Calculated properties

Formula, System, Method, Remark, Valence band maximum with respect to the top-surface vacuum level [eV], Conduction-band minimum (CBM) measured from the upper-surface vacuum level [eV]
a bilayer of α-In2Se3-type In2S3 (fourfold side up) on α-In2Se3-type In2S3 (fourfold side down) in AbBcA BaCcB stacking, "under a vertical pressure of 2 GPa, sites lettered from the bottom, anions in capitals", optB86b-vdW, "not checked against measurements; a layer's own planes slip at some shifts, so it may keep its form only by symmetry", -5.397, -4.636